Q: What does DFT-HSE06 give for F on N's site next to Mg on Ga's site in wurtzite GaN (space group P63mc) (charge 0, spin 1/2, about C1 symmetry, nucleus: Ga with 4 N at 1.94 to 1.95 Å, 3.14 Å from the atom with the most spin) (remark: this charge is never the stable one; the isotropic part lacks core polarization)?
A: The isotropic ⁶⁹Ga hyperfine coupling a is 71.7 MHz and the axial ⁶⁹Ga hyperfine coupling b (A∥ = a + 2b) is 3.34 MHz.

Q: What does r2SCAN on HSE06 geometries give for a Ca-for-Ga substitution complexed with a vacancy on the Ga sublattice in beta-gallium sesquioxide (charge -1, spin 1/2, on the Ga site with 4 O at a mean 1.84 Å and the Ga site with 6 O at a mean 2.00 Å, about C1 symmetry, nucleus: Ga with 4 O at 1.83 to 1.85 Å, 3.96 Å from the atom with the most spin) (remark: the isotropic part lacks core polarization; in a test radical the isotropic part was over 25% off the all-electron value)?
A: The isotropic ⁶⁹Ga hyperfine coupling a is 6.03 MHz and the axial ⁶⁹Ga hyperfine coupling b (A∥ = a + 2b) is 1.15 MHz.

Task: estimate the DFT-HSE06 result for a Ga antisite on the As site complexed with a S-for-As substitution in zinc-blende gallium monoarsenide (space group F-43m) (charge 0, spin 1/2, about C1 symmetry, nucleus: Ga with 3 As at 2.44 to 2.48 Å and 1 Ga at 2.52 Å, 2.52 Å from the atom with the most spin) (remark: sensitive to the k-mesh; the isotropic part lacks core polarization).
Answer: isotropic ⁶⁹Ga hyperfine coupling a 459 MHz and axial ⁶⁹Ga hyperfine coupling b (A∥ = a + 2b) 64.7 MHz